First-principles data

With rSCAN, we obtain for AgNaCs₂F₆ (#225) a density of states within about 0.2 eV of the Fermi energy of 0.946 states/eV per atom.
With DFT-PBE, we obtain for Ag₂AuPd (#25) (biaxial ε_∥ = -2%, (001) plane) (remark: doubtful: the k-mesh, or the interpolation on it, may be too coarse) a density of states within about 0.2 eV of the Fermi energy of 0.295 states/eV per atom and an avg. Fermi velocity v_F of 9.433 10⁵ m/s.